Simulation summary

We ran r²SCAN on rhombohedral Y2Ni11Be6 [R-3m] and found that its enthalpy of formation is -0.32 eV per atom.
When hexagonal LaCo2 [P6/mmm] is calculated with GGA-PBE, the enthalpy of formation is -0.06 eV per atom.
When tetragonal Fe5Co3 [P4/mmm] is calculated with r²SCAN, the enthalpy of formation is -0.18 eV per atom.
We ran r²SCAN+U on RbFeO2 [P212121] and found that its enthalpy of formation is -1.78 eV per atom.
When hexagonal Ta2GeC [P63/mmc] is calculated with GGA-PBE, the enthalpy of formation is -0.49 eV per atom.
When tetragonal Sm3Mg2N5S2 [P4/nmm] is calculated with r²SCAN+rVV10, the enthalpy of formation is -1.44 eV per atom.
We ran r²SCAN+U on trigonal Na2UF6 [P321] and found that its enthalpy of formation is -3.60 eV per atom.
When TaWC2 [R3m] is calculated with r²SCAN, the enthalpy of formation is -0.28 eV per atom.
When tetragonal YTi2Si2 [I4/mmm] is calculated with r²SCAN, the enthalpy of formation is -0.77 eV per atom.
We ran r²SCAN on rhombohedral Bi2Cl9 [R-3] and found that its enthalpy of formation is -0.70 eV per atom.
When Rb2CrCl4 [Cmce] is calculated with r²SCAN+U, the enthalpy of formation is -1.90 eV per atom.
When CsPdF5 [P-1] (no spin) is calculated with r²SCAN+rVV10, the enthalpy of formation is -2.06 eV per atom.
We ran r²SCAN on tetragonal Th3GeO8 [I-42m] and found that its enthalpy of formation is -3.53 eV per atom.
We ran r²SCAN+rVV10 on monoclinic BiBeCl5 [P21/c] and found that its enthalpy of formation is -1.39 eV per atom.
When monoclinic Sr2Ca2NiO5 [C2/m] is calculated with r²SCAN+U, the enthalpy of formation is -2.66 eV per atom.
We ran GGA-PBE on rhombohedral CuNb2BS2 [R3m] (non-spin-polarized) and found that its enthalpy of formation is -0.72 eV per atom.
When Be2SiO4 (R-3) is measured, the formation enthalpy is -2145.6 kJ/mol (298 K). When orthorhombic Be2SiO4 (beryllium silicate) [Imma] is calculated with r²SCAN, the enthalpy of formation is -2.80 eV per atom.
Measurements on Mg2TiO4 (Fd-3m) find a formation enthalpy of -2164 kJ/mol (298 K). When normal spinel magnesium orthotitanate is calculated with PBE0, the enthalpy of formation is -3.03 eV per atom.
When hexagonal Li4TiS4 [P63mc] is calculated with r²SCAN+D4, the enthalpy of formation is -1.46 eV per atom.
When rhombohedral NiCr(BO3)2 [R-3] is calculated with r²SCAN+U, the enthalpy of formation is -2.18 eV per atom.
When PdSi2O6 [C2/m] is calculated with r²SCAN+rVV10, the enthalpy of formation is -2.12 eV per atom.
We ran r²SCAN on orthorhombic BaIn [Cmcm] and found that its enthalpy of formation is -0.58 eV per atom.
When monoclinic Cr2Si2O7 [C2/m] is calculated with r²SCAN+U, the enthalpy of formation is -2.70 eV per atom.
We ran r²SCAN on Mn3SeS2 [Immm] and found that its enthalpy of formation is -1.01 eV per atom.
When monoclinic EuTaO4 (europium orthotantalate) [C2/c] is calculated with r²SCAN+rVV10, the enthalpy of formation is -3.32 eV per atom.
When orthorhombic Cs2CoI4 [Pnma] is calculated with r²SCAN+rVV10, the enthalpy of formation is -1.18 eV per atom.
We ran r²SCAN+U on monoclinic K2Tl2V2O7 [C2/m] and found that its enthalpy of formation is -2.07 eV per atom.
We ran r²SCAN+U on monoclinic Ac2CuTiO6 [P21/c] and found that its enthalpy of formation is -3.13 eV per atom.
We ran r²SCAN on triclinic RbGdCl4 [P-1] and found that its enthalpy of formation is -2.53 eV per atom.
We ran r²SCAN on orthorhombic ordered Cs0.5Na0.5O [Pmmn] and found that its enthalpy of formation is -1.12 eV per atom.
We ran r²SCAN+rVV10 on tetragonal AgHgSbSe4 [I-4] and found that its enthalpy of formation is -0.15 eV per atom.
We ran r²SCAN on cubic CuFe3TiS4 [P-43m] and found that its enthalpy of formation is -0.64 eV per atom.